According to r2SCAN+rVV10, Ti4AgAl5 (space group P4/mmm) has a calculated VBM–CBM gap of 0.00 eV.

At the HSE06 level, Rb₂LaBiTe₄ (space group P2/m, #10) (in the unit cell of Cs₂LaBiTe₄) shows a calculated direct band gap of 2.112 eV.

According to PET-OMat-S (machine-learned potential), BaAsSi (space group P6̄m2, #187) (remark: without LO-TO splitting) has a top zone-centre optical mode of 199 cm^-1.

According to AM05, KC2N2I (space group C2/m) has a V/N of 26.6 Å³ per atom.

According to rev-vdW-DF2, ZrNbGe₂Sb₂ (space group P4mm, #99) has an average DOS within approximately ±0.2 eV of the Fermi level of 0.303 states/eV per atom.

According to r2SCAN+D3(BJ), Sb₂Se₂Te (space group R3m, #160) (uniaxial [0001] strain of -3%) (remark: without LO-TO splitting) has a top zone-centre optical mode of 193 cm^-1.

At the r2SCAN level, Sc3RhGa2 (space group P4/mmm) shows an electron-phonon coupling parameter of 0.340 and an electronic MFP λ_e (T = 300 K) of 6.553 nm.

At the r2SCAN level, Ga₂AlPAs₂ (space group I4̄m2, #119) (at a pressure of 1 GPa) shows a minimum optical phonon frequency ω_min at the Γ point (imaginary modes negative) of 84.05 cm^-1, an average lattice thermal conductivity at room temperature of 46.19 W m-1 K-1, a κ_L (⊥ c, 300 K) of 51.37 W m-1 K-1 and an orientation-averaged phonon thermal conductivity at room temperature for isotopically pure material of 47.48 W m-1 K-1.

At the WC level, NbO (space group Pm-3m) shows an average DOS within approximately ±0.2 eV of the Fermi level of 0.389 states/eV per atom.

According to PET-OMAD-S (machine-learned potential), Cu₃Te₂ (space group P3̄m1, #164) has an incompressibility of 75 GPa.

At the AM05 level, LaCu₂InO₄ (space group P3̄m1, #164) (+1.5% isotropic strain within the (0001) plane) shows a calculated direct band gap of 0.432 eV.

According to LDA, CrB-type YGe has an average DOS within approximately ±0.2 eV of the Fermi level of 0.524 states/eV per atom and an average v_F of 4.431 10⁵ m/s.